First-principles data

Sr2Ag3InBi4 [C222] / hybrid DFT (HSE06) / density of states within about 0.4 eV of the Fermi energy 0.228 states/eV per atom